Computed values

chalcopyrite zinc tin nitride (I-42d, No. 122), (110) facet, 10.0 Å film by PET-OMat-S+D3(BJ) (machine-learned potential) -> surface energy per unit area 1.81 J m⁻²
lanthanum yttrium oxide (LaYO<sub>3</sub>) (P6/mmm, No. 191), (10-11) facet, 4.0 Å film by HSE -> surface energy per unit area 0.64 J m⁻²
ZrNbO<sub>4</sub> (I4<sub>1</sub>md, No. 109), (110) facet, 7.2 Å film by GGA-PBEsol -> surface energy per unit area 1.05 J m⁻²
Ta6Ru5Rh (C2/m), (100) surface, 12.5 Å film by HSE (remark: doubtful: it includes the strain energy of another functional's geometry) -> surface energy per unit area 3.20 J m⁻²
Zr<sub>4</sub>FeGa (P4/mcc, No. 124), (110) facet, 13.7 Å film by MACE-MPA-0 (machine-learned potential) -> surface energy per unit area 1.70 J m⁻²
Ti6In2O (P-3m1), (10-10) surface, 20.3 Å film by LDA (remark: doubtful: it includes the strain energy of another functional's geometry) -> surface energy per unit area 1.94 J m⁻²
TiGa<sub>2</sub> (I4<sub>1</sub>/amd, No. 141), (001) facet, 18.1 Å film by PET-MAD-S 1.6 (machine-learned potential) -> surface energy per unit area 1.57 J m⁻²
Sr3CaS4 (P4/mmm), (110) surface, 5.9 Å film by GGA-PBEsol -> surface energy per unit area 0.43 J m⁻²
MnPd4Al5 (P4/mmm), (110) surface, 8.5 Å film by HSE (remark: doubtful: it includes the strain energy of another functional's geometry) -> surface energy per unit area 1.31 J m⁻²
Ti<sub>3</sub>B<sub>4</sub> (Immm, No. 71), (010) facet, 8.1 Å film by r²SCAN+rVV10 (remark: doubtful: it includes the strain energy of another functional's geometry) -> surface energy per unit area 4.08 J m⁻²
ScAg<sub>8</sub>Zn<sub>2</sub> (C2/m, No. 12), (110) facet, 7.9 Å film by optPBE-vdW (remark: doubtful: it includes the strain energy of another functional's geometry) -> surface energy per unit area 1.12 J m⁻²
MgZr5Zn4 (P4/mmm), (110) surface, 9.4 Å film by r²SCAN -> surface energy per unit area 1.68 J m⁻²
Ta2WMo8 (C2/m), (100) surface, 15.5 Å film by PET-OMat-S (machine-learned potential) -> surface energy per unit area 3.10 J m⁻²
Bi2S3 (R-3c), (0001) surface, 6.2 Å film by PBEsol+D3(BJ) (remark: doubtful: it includes the strain energy of another functional's geometry) -> surface energy per unit area 0.61 J m⁻²
Ti<sub>2</sub>Ta<sub>4</sub>Nb (P-1, No. 2), (010) facet, 18.3 Å film by vdW-DF3-opt2 (remark: doubtful: it includes the strain energy of another functional's geometry) -> surface energy per unit area 2.59 J m⁻²
CaTi<sub>2</sub>Ir<sub>3</sub> (P4/mmm, No. 123), (101) facet, 8.7 Å film by mBEEF (remark: doubtful: it includes the strain energy of another functional's geometry) -> surface energy per unit area 2.24 J m⁻²